PET-OMAD-S+D3(BJ) (machine-learned potential) gives YAgO$_2$ in P6$_3$/mmc (+3.6% (0001) biaxial strain) an energy relative to the unstrained cell of 23.23 meV/atom and a mean in-plane stress, positive in tension of 6.152 GPa. MACE-MPA-0 (machine-learned potential) predicts that hexagonal LaCl$_3$ (+1.2% (0001) biaxial strain) has an energy relative to the unstrained cell of 1.004 meV/atom and a mean in-plane stress, positive in tension of 0.475 GPa. PET-OMAD-S (machine-learned potential) predicts that MgCo$_6$Ge$_6$ in P6/mmm (-1.5% (0001) biaxial strain) has an energy relative to the unstrained cell of 6.238 meV/atom and a mean in-plane stress, positive in tension of -5.407 GPa. r2SCAN predicts that Si2GeN4 in P1 (+1% uniaxial strain along [010]) has an energy relative to the unstrained cell of 1.075 meV/atom and a uniaxial stress, positive in tension of 3.128 GPa. MACE-MPA-0 (machine-learned potential) gives ordered PdGe$_{0.25}$Si$_{0.75}$ in Pm (+2% [100] uniaxial strain) an energy relative to the unstrained cell of 2.702 meV/atom and a uniaxial stress, positive in tension of 2.810 GPa. r2SCAN+D3(BJ) gives H3TeCCl3 in P21/c (+2% uniaxial strain along [010]) an energy relative to the unstrained cell of 0.119 meV/atom and a uniaxial stress, positive in tension of 0.152 GPa. MACE-MPA-0+D3(BJ) (machine-learned potential) predicts that LaP5 in P21/m (-1.5% biaxial strain in the (001) plane) (remark: doubtful: it relaxed to a cell whose proportions differ from the given one's by over 8%) has an energy relative to the unstrained cell of 3.965 meV/atom and a mean in-plane stress, positive in tension of -2.257 GPa. PET-OMat-S (machine-learned potential) predicts that ordered Sc$_{0.5}$In$_{0.5}$N in R$\bar{3}$m ((0001)-plane biaxial strain: -3.6%, cell clamped out of plane) has an energy relative to the unstrained cell of 47.87 meV/atom and a mean in-plane stress, positive in tension of -18.86 GPa. LDA gives rutile TiO$_2$ (+3.6% (001) biaxial strain) an energy relative to the unstrained cell of 29.88 meV/atom and a mean in-plane stress, positive in tension of 12.48 GPa. PBE+U predicts that 2H-AgCoO2 in P63/mmc (+1.5% biaxial strain in the (0001) plane) has an energy relative to the unstrained cell of 4.247 meV/atom and a mean in-plane stress, positive in tension of 4.471 GPa. rVV10 predicts that Sn4Ge4Te9S3 in P1 (-3% uniaxial strain along [100]) has an energy relative to the unstrained cell of 3.601 meV/atom and a uniaxial stress, positive in tension of -1.197 GPa. PBE predicts that Cd2SeTe in P3m1 (+2.4% biaxial strain in the (0001) plane, other dimensions held) has an energy relative to the unstrained cell of 9.026 meV/atom and a mean in-plane stress, positive in tension of 1.932 GPa.